First-principles data

compound & symmetry & case & theory & remark & density of states within about 0.4 eV of the Fermi level [states/eV per atom] \\
\hline
Si3CGe2 & Cm & B substituting for C (site 2 of 2), 25% B & PBE & - & 0.115 \\
Pb$_{2}$Ge$_{5}$Si$_{5}$ & P3m1, #156 & $\mathrm{Ga_{Pb}}$ defect (site 2 of 2), 1 out of 6 & PBEsol & - & 0.102 \\
HfSeTe & P-6m2 & under -0.5% of biaxial strain in the (0001) plane & LDA & - & 0.466 \\
TiNiSi$_{2}$ & Pmm2, #25 & $\mathrm{Zn_{Si}}$ defect (site 1 of 2), 1 out of 16 & PBE & - & 0.526 \\
TiNb$_{5}$C$_{3}$N$_{3}$ & Cm, #8 & - & r2SCAN & - & 0.365 \\
MoPI & P63mc & - & LDA & - & 0.399 \\
CrNbS4 & P-6m2 & - & rVV10 & doubtful: a missing or small moment may come from starting with too little spin, or none & 0.498 \\
Pt$_{4}$Se$_{7}$Te & Cm, #8 & - & r2SCAN+rVV10 & doubtful: it relaxed to a cell whose proportions differ from the given one's by over 8% & 0.203 \\
B2 ScCu & - & - & AM05 & - & 0.820 \\
TaNbSSe3 & P3m1 & Sb substituting for Ta, 1 in 4 & vdW-DF-cx & doubtful & 0.567 \\
Ta$_{2}$TiC$_{3}$ & P$\bar{3}$m1, #164 & - & PBE & - & 0.324 \\
MoRuN$_{2}$ & P6$_{3}$/mmc, #194 & - & PBE & - & 0.756 \\